[r2SCAN+D3(BJ)] LiIrS2 (space group R-3m): lowest zone-center optical phonon frequency (negative if imaginary) = 120.5 cm^-1, direction-averaged optical dielectric constant = 9.754, mean long-wavelength refractive index = 3.123
[SOGGA11] PbHg3ZnTe5 (space group R3m): hole eff. mass (directional harmonic avg.) = 0.643 m₀
[DFT (LDA)] NaRb2TlBr6 (space group R-3) (remark: doubtful: it includes the strain energy of another functional's geometry): E_form = -1.5 eV/atom
[PET-OMat-S (machine-learned potential)] HfCuGa (space group P-6m2), on the lattice of HfAuGa: highest zone-center phonon frequency of the computed cell = 187.0 cm^-1
[SevenNet-l3i5+D3(BJ) (machine-learned potential)] SnSi3O8 (space group P-4): E_form = -2.4 eV/atom
[r2SCAN+D4] 15R-ZnS, +4.5% (0001) biaxial strain: energy difference ΔE with respect to the unstrained lattice = 36.80 meV/atom, average in-plane normal stress (+ tensile, − compressive) = 6.342 GPa
[PET-OMat-S+D3(BJ) (machine-learned potential)] GaPSiTe (space group P3m1): E_form = -0.1 eV/atom
[hybrid DFT (HSE06)] Rb4H4TeSSe2 (space group Cm): m_e* = 0.36 m₀
[DFT-PBEsol] BaSrTe2 (space group P4/mmm), external pressure of 2 GPa: calculated energy gap = 1.3 eV
[MACE-MPA-0 (machine-learned potential)] LiRuO3 (space group P21/m) (remark: doubtful: it relaxed to a cell whose proportions differ from the given one's by over 8%): isotropic shear modulus μ (Hill approximation) = 20.67 GPa, VRH-averaged elastic modulus E = 56.15 GPa, Voigt-Reuss-Hill Poisson ratio ν_VRH = 0.358, longitudinal sound velocity v_l (polycrystalline) = 4.771 km s⁻¹, v_t (polycrystal) = 2.242 km s⁻¹, Debye temperature derived from elastic moduli = 322.9 K
[DFT (r2SCAN)] Na2TaBiO6 (space group R3), +1.6% biaxial strain in the (10-10) plane, other dimensions held: nearest-neighbor distance averaged over all atoms = 2.074 Å, shortest Na–neighbor distance in the first coordination shell = 2.362 Å, longest Na bond length in the first coordination shell = 2.392 Å
[SOGGA] In4N3As (space group P3m1), ε = -3.6% along [0001], all other strain components zero: energy difference ΔE with respect to the unstrained lattice = 13.94 meV/atom, uniaxial stress (+ tensile, − compressive) = -6.799 GPa
[DFT (r2SCAN)] Sr6SnGeNF (space group F-43m): mean atomic volume = 28 Å³/atom
[DFT (LDA)] ScPt2In (space group Cmcm): E_form = -1.0 eV/atom
[optB88-vdW] Nb2PtPd3 (space group Pmm2): mean atomic volume = 16 Å³/atom
[hybrid DFT (HSE06)] SnPbS2 (space group P-3m1): density of states N(E) averaged over approximately E_F ± 0.4 eV = 0.046 states/eV per atom, highest zone-center phonon frequency of the computed cell = 236.2 cm^-1